Calculated properties

[HSE] (110) HfRhPdSn surface (#216), 9.2 Å thin film: WF = 4.18 eV